Calculated properties

compound	method	remark	result
cubic CdSe(110) grown on cubic ZnS(110)	r²SCAN+rVV10	-	W_sep 0.261 J m⁻²; shortest distance across the interface 2.51 Å; interface dipole potential -0.0720 eV
P21/c ZrO2(110) on C2/c LuNbO4(010)	r²SCAN+rVV10	-	W_sep 1.38 J m⁻²; shortest distance across the interface 2.13 Å; interface dipole potential -0.805 eV
bcc Na(100) grown on tetragonal Ba2ZrO4(001)	r²SCAN+rVV10	this method failed a lab check: work of separation	W_sep 0.647 J m⁻²
cubic Pd3Sn(100) grown on orthorhombic PdP2O6(210)	r²SCAN+rVV10	this method failed a lab check: work of separation	W_sep 1.46 J m⁻²
cubic Rb2O(111) grown on cubic RbF(100)	r²SCAN+rVV10	-	W_sep 0.270 J m⁻²; shortest distance across the interface 2.84 Å; interface dipole potential -0.267 eV
rock-salt KH(100) grown on fluorite CaF2(111)	r²SCAN+rVV10	-	W_sep 0.216 J m⁻²; shortest distance across the interface 2.73 Å; interface dipole potential -0.394 eV
hexagonal Sm(0001) grown on cubic YH2(111)	r²SCAN+rVV10	-	W_sep 1.84 J m⁻²; shortest distance across the interface 2.31 Å; contact potential Vc 0.432 eV
cubic CaO(100) grown on cubic CdTe(100)	r²SCAN+rVV10	-	W_sep 0.596 J m⁻²; shortest distance across the interface 2.26 Å; interface dipole potential -1.81 eV
chalcopyrite MgGeAs2(110) grown on cubic CaO(100)	r²SCAN+rVV10	-	W_sep 0.537 J m⁻²; shortest distance across the interface 2.01 Å; interface dipole potential 1.97 eV
tetragonal FeGa3(111) grown on rhombohedral Sb2Te3(0001)	r²SCAN+rVV10	-	W_sep 0.889 J m⁻²; shortest distance across the interface 2.56 Å; interface dipole potential -0.119 eV
tetragonal MoO2(100) grown on cubic SrO(100), fit 2	r²SCAN+rVV10	this method failed a lab check: work of separation	W_sep 0.533 J m⁻²
tetragonal Sn(110) grown on tetragonal Ti2N(110), fit 2	r²SCAN+rVV10	-	W_sep 3.47 J m⁻²; shortest distance across the interface 2.80 Å; contact potential Vc 0.878 eV